With DFT (r2SCAN), we obtain for a Ga atom (bonded to 5 O; 3.89 Å from the defect) at an O vacancy holding one H (charge -1; as H on metal; the missing O was bonded to 1 In and 3 Zn; nearest metals In at 1.4 Å, Zn at 2.2 Å, Zn at 2.4 Å, Zn at 3.0 Å and In at 3.2 Å) in amorphous form of InGaZnO$_{4}$ (remark: such values missed their lab check; a learned potential made the glass; metals trap two of the electrons, and in HSE06 such forms are almost never as stable as charge +1; includes a lasting rearrangement of the glass) a ⁷¹Ga C_Q of 9.7 MHz and an EFG asymmetry parameter η of 0.61.